Computed values

At the rev-vdW-DF2 level, the reaction [Al(N(CH3)2)3]2(g) + 1/2 [NiCl2]2(g) → Ni(s) + 2 Al(N(CH3)2)2Cl(g) + 2 CH3NCH2(g) + H2(g) (remark: this method missed its lab check, putting depositions too far uphill) shows a reaction energy (electronic) of 1.64 eV, a free energy of reaction, ΔG_r, at 200 °C and a partial pressure of 1 bar for each gas of -1.48 eV, a free energy of reaction, ΔG_r, at 300 °C and a partial pressure of 1 bar for each gas of -2.05 eV and a free energy of reaction, ΔG_r, at 400 °C and a partial pressure of 1 bar for each gas of -2.61 eV.